Simulation summary

| crystal | space group | system | method | remark | result | experimental value |
|---|---|---|---|---|---|---|
| LaRuIrBe$_{2}$ | I$\bar{4}$m2 | - | DFT (r2SCAN) | - | volume 16.7 Å³/atom | - |
| bismuth sulfobromide | Pnma | - | r2SCAN+rVV10 with independent particles and r2SCAN+rVV10's gap, where absorption reaches 1 per μm | by direct transitions alone, 0.15 eV above the indirect gap | photon energy at which absorption reaches 1 per μm 2.17 eV | - |
| Se$_{6}$Br$_{2}$ | C2 | - | r2SCAN+rVV10, under hydrostatic pressure | - | bulk modulus under hydrostatic pressure 12 GPa | - |
| Na$_{3}$VO$_{3}$Se | R3c | - | r2SCAN+rVV10 | - | net moment 0.00 μB/atom | - |
| orthorhombic barium orthosilicate | - | - | DFT (r2SCAN) | - | density 5.44 g/cm³; energy above competing phases -76 meV/atom; cohesive energy 6.14 eV/atom | density = 5.4 g/cm³ |
| Sb$_{2}$TeSe$_{2}$ | Cm | - | r2SCAN with spin-orbit coupling | - | valley splitting of the valence edge in r2SCAN 0.000 meV | - |
| BaIrIn$_{2}$ | Cmcm | - | DFT (r2SCAN) | - | density 8.81 g/cm³; energy above competing phases -5 meV/atom; cohesive energy 3.99 eV/atom; states at Fermi level 0.48 per eV per atom | - |
| Li$_{2}$TbTl | Fm$\bar{3}$m | temperature: 300, doping: 20 | a constant relaxation time in r2SCAN | - | Seebeck coefficient with 10²⁰ electrons per cm³ at 300 K from the bands alone -19 μV/K; Seebeck coefficient with 10²⁰ holes per cm³ at 300 K from the bands alone -17 μV/K | - |
| TlHg$_{5}$Cl$_{11}$ | C2/m | - | r2SCAN+rVV10 | - | highest vibration at Γ, without the longitudinal shift 354 cm⁻¹; strongest Raman line between 120 and 400 cm⁻¹ 288 cm⁻¹; scattering efficiency of the strongest Raman line between 120 and 400 cm⁻¹ 852.6 10⁻⁹ per cm and steradian; scattering efficiency of all the Raman lines between 120 and 400 cm⁻¹, longitudinal ones aside 1179.4 10⁻⁹ per cm and steradian; share of the strongest Raman line between 120 and 400 cm⁻¹ in the spectrum's area 44 % | - |
| Ca$_{3}$Pd$_{7}$B$_{2}$ | R$\bar{3}$m | - | DFT (r2SCAN) | - | volume 16.6 Å³/atom | - |
| TlPb$_{6}$S$_{7}$ | R$\bar{3}$ | - | DFT (PBEsol) | - | volume 25.4 Å³/atom | - |
| La$_{2}$RuON$_{2}$ | Imm2 | - | DFT (PBE) | - | net moment 0.00 μB/atom | - |